Within r2SCAN, the (11-20) surface of LaLuO3 [P3m1] (3.7 Å film) is found to have an ionisation energy of 4.67 eV.
An ultrathin sheet of Hf₃S₂SeTe₃ [R3] (layer count 1) was studied in r2SCAN, where its ionisation energy equals 4.89 eV.